Simulation summary

## clean (111)B surface of GaAs with 2×2 reconstruction, neutral C atom on As's site, 1.66 nm² cell
HSE06-D3(BJ)//r2SCAN+rVV10 results
remark: r2SCAN+rVV10 missed its lab check
segregation energy from the fifth atomic layer to an adatom's place (negative if favourable): -0.11 eV
segregation energy from the fifth atomic layer to the top atomic layer (a site that bears an adatom) (negative if favourable): 0.08 eV
segregation energy from the fifth atomic layer to the top atomic layer (a threefold site) (negative if favourable): -0.03 eV
segregation energy from the fifth atomic layer to the third atomic layer (negative if favourable): -0.32 eV

## clean GaN(0001)-2×2 with Ga adatoms, neutral Sc atom on Ga's site, 1.05 nm² cell
r2SCAN+rVV10 results
remark: this method missed its lab check
segregation energy from the fifth atomic layer to an adatom's place (negative if favourable): 2.60 eV
segregation energy from the fifth atomic layer to the top atomic layer (a site that bears an adatom) (negative if favourable): 0.27 eV
segregation energy from the fifth atomic layer to the top atomic layer (a threefold site) (negative if favourable): -0.80 eV
segregation energy from the fifth atomic layer to the third atomic layer (negative if favourable): -0.08 eV